Vanadium (V, which isn't a vacancy) on In's site in bixbyite In2O3 (space group Ia-3) (charge 0, spin 1, on the In site with 6 O at a mean 2.19 Å, about C2 symmetry, nucleus: In with 6 O at 2.16 to 2.21 Å, 3.34 Å from the atom with the most spin, mean of 2 alike) was studied in r2SCAN on HSE06 geometries, where its quadrupole coupling eQVzz/h of ¹¹⁵In equals 156 MHz and its net spin on the atom (in its Voronoi cell) equals 0.006 electrons.